compound, space group, case, functional, ionization potential (IP) [eV]
Ba2NiF6, I4/mmm, "(101) surface, ending in half a plane of F over Ba, from the bulk band edges", HSE06, 7.89
SnTe, Pnma, "(100) surface, ending in Sn over Te, from the bulk band edges", HSE06, 4.36